Computed values

crystal; symmetry; system; functional; result
monoclinic RuBa2O2Se2 (0 0 1) surface; No. 12; outermost layer BaSe, subsurface O, from the bulk band edges; HSE06; conduction band minimum below the vacuum level 2.22 eV
monoclinic Rb2OHBr; No. 11; point defect Br_O; DD-RSH-CAM; "ε(+/0) − E_v 5.23 eV; E_c − ε(+/0) 2.41 eV; ε(0/-) − E_v 5.58 eV; E_c − ε(0/-) 2.06 eV"